DFT results

Task: estimate the DFT-PBE result for PtNiGe2 [Pmc21].
Answer: longest Ni–neighbour distance in the first coordination sphere 2.541 angstrom

Task: estimate the DFT-PBE result for MnCoPtNi5 [Pmmm] (under biaxial strain of -1.5% in the (001) plane).
Answer: longest Ni–neighbour distance in the first coordination sphere 2.640 angstrom and strain perpendicular to the (001) plane 1.158 %

Q: What does DFT-PBE give for Ni3Cu3Sn2 [Pm] (under 6 GPa)?
A: The longest Ni–neighbour distance in the first coordination sphere is 2.824 angstrom and the ΔV/V0 is -3.914 %.

Q: What does DFT-PBEsol give for Ni2Cu3 [C2/m] (under biaxial strain of -0.75% in the (100) plane)?
A: The longest Ni–neighbour distance in the first coordination sphere is 2.508 angstrom and the strain perpendicular to the (100) plane is 0.696 %.

Task: estimate the DFT-PBEsol result for NiCdO4 [Imma] (under 3 GPa).
Answer: longest Ni–neighbour distance in the first coordination sphere 1.881 angstrom and ΔV/V0 -8.621 %

Q: What does DFT (LDA) give for Pt7NiGe2Si6 [Pm] (-0.8% uniaxial strain parallel to [100])?
A: The longest Ni–neighbour distance in the first coordination sphere is 2.861 angstrom and the average lateral strain is 0.266 %.

Task: estimate the DFT-PBE result for Co4Pt2TiNiAl8 [Imm2] (+3% biaxial strain in the (001) plane).
Answer: longest Ni–neighbour distance in the first coordination sphere 2.826 angstrom and strain perpendicular to the (001) plane -2.818 %

Q: What does DFT-PBE give for RuCoNi2Si8 [P2/m] (under biaxial strain of +2.4% in the (001) plane)?
A: The longest Ni–neighbour distance in the first coordination sphere is 2.432 angstrom and the strain perpendicular to the (001) plane is -1.967 %.

Task: estimate the DFT-PBE result for CoNiGe2 [Pmn21] (under biaxial strain of +1% in the (001) plane).
Answer: longest Ni–neighbour distance in the first coordination sphere 2.868 angstrom and strain perpendicular to the (001) plane -1.073 %

Task: estimate the DFT-PBEsol result for orthorhombic NiGe [Pnma] (under biaxial strain of -3.6% in the (001) plane).
Answer: longest Ni–neighbour distance in the first coordination sphere 2.880 angstrom and strain perpendicular to the (001) plane 4.878 %

Q: What does DFT-PBEsol give for Co2PdNiGe4 [Pm] (+1% uniaxial strain parallel to [010])?
A: The longest Ni–neighbour distance in the first coordination sphere is 2.885 angstrom and the average lateral strain is -0.391 %.

Task: estimate the DFT-PBEsol result for Fe4PtPdNi2 [Pmm2] (under biaxial strain of -3% in the (100) plane).
Answer: longest Ni–neighbour distance in the first coordination sphere 2.601 angstrom and strain perpendicular to the (100) plane 3.802 %

Task: estimate the DFT-PBEsol result for FeNiB2 [Pmn21] (under biaxial strain of +1% in the (001) plane).
Answer: longest Ni–neighbour distance in the first coordination sphere 2.195 angstrom and strain perpendicular to the (001) plane -0.786 %

Q: What does DFT-PBE give for Ni3Pd [Cmmm] (under 8 GPa)?
A: The longest Ni–neighbour distance in the first coordination sphere is 3.082 angstrom and the ΔV/V0 is -4.025 %.

Task: estimate the DFT-PBEsol result for Ni2GeSi [Pmc21] (+2.4% biaxial strain in the (001) plane).
Answer: longest Ni–neighbour distance in the first coordination sphere 2.825 angstrom and strain perpendicular to the (001) plane -2.018 %

Q: What does DFT-PBE give for PdNi3Ge4 [Pm] (under 4.5 GPa)?
A: The longest Ni–neighbour distance in the first coordination sphere is 2.859 angstrom and the ΔV/V0 is -3.146 %.

Q: What does DFT-PBEsol give for PdNi3Si4 [Pm] (-3% biaxial strain in the (001) plane)?
A: The longest Ni–neighbour distance in the first coordination sphere is 2.771 angstrom and the strain perpendicular to the (001) plane is 3.144 %.

Task: estimate the DFT-PBEsol result for D0a TaNi3 (-3.6% uniaxial strain parallel to [001]).
Answer: longest Ni–neighbour distance in the first coordination sphere 2.593 angstrom and average lateral strain 1.201 %

Q: What does DFT (LDA) give for PtNi6CuAl8 [Pmmm] (-1.5% uniaxial strain parallel to [001])?
A: The longest Ni–neighbour distance in the first coordination sphere is 2.474 angstrom and the average lateral strain is 0.639 %.

Q: What does DFT-PBEsol give for MnFe2Ni3 [C2/m] (-1% uniaxial strain parallel to [100])?
A: The longest Ni–neighbour distance in the first coordination sphere is 2.490 angstrom and the average lateral strain is 0.352 %.

Task: estimate the DFT (LDA) result for Ni4GeSi3 [Pm] (+0.75% uniaxial strain parallel to [001]).
Answer: longest Ni–neighbour distance in the first coordination sphere 2.732 angstrom and average lateral strain -0.219 %

Q: What does DFT-PBE give for PtNiGeSi [Pm] (+1% biaxial strain in the (010) plane)?
A: The longest Ni–neighbour distance in the first coordination sphere is 2.917 angstrom and the strain perpendicular to the (010) plane is -1.205 %.

Q: What does DFT (r2SCAN) give for NiWO4 [P2/c] (under biaxial strain of +0.75% in the (001) plane)?
A: The longest Ni–neighbour distance in the first coordination sphere is 2.082 angstrom and the strain perpendicular to the (001) plane is -0.555 %.

Q: What does DFT-PBEsol give for NaNiSe2 [C2/c] (under biaxial strain of -1% in the (001) plane)?
A: The longest Ni–neighbour distance in the first coordination sphere is 2.316 angstrom and the strain perpendicular to the (001) plane is 0.995 %.

Task: estimate the DFT (r2SCAN) result for Ni3C [Pnma] (+1.2% uniaxial strain along [001]).
Answer: longest Ni–neighbour distance in the first coordination sphere 1.974 angstrom and average lateral strain -0.416 %

Task: estimate the DFT-PBE result for PtNi3 [P2/m] (under 12 GPa).
Answer: longest Ni–neighbour distance in the first coordination sphere 3.046 angstrom and ΔV/V0 -5.242 %

Q: What does DFT-PBEsol give for FeCo2Ni3 [C2/m] (at 10 GPa)?
A: The longest Ni–neighbour distance in the first coordination sphere is 2.455 angstrom and the ΔV/V0 is -3.903 %.

Task: estimate the DFT-PBE result for FeNiB [Fmmm] (under biaxial strain of -2% in the (010) plane).
Answer: longest Ni–neighbour distance in the first coordination sphere 2.674 angstrom and strain perpendicular to the (010) plane 1.532 %

Q: What does DFT-PBE give for Pt2Mo-type VNi2 [Immm] (under 1.5 GPa)?
A: The longest Ni–neighbour distance in the first coordination sphere is 2.548 angstrom and the ΔV/V0 is -0.703 %.

Q: What does DFT-PBEsol give for MnFePdNi5 [Immm]?
A: The longest Ni–neighbour distance in the first coordination sphere is 2.530 angstrom.

Q: What does DFT-PBE give for orthorhombic Ni3Sb (-2% uniaxial strain parallel to [001])?
A: The longest Ni–neighbour distance in the first coordination sphere is 2.704 angstrom and the average lateral strain is 0.755 %.

Task: estimate the DFT-PBEsol result for Ir5Ni3Ge4 [Pmm2] (under 6 GPa).
Answer: longest Ni–neighbour distance in the first coordination sphere 3.076 angstrom and ΔV/V0 -2.320 %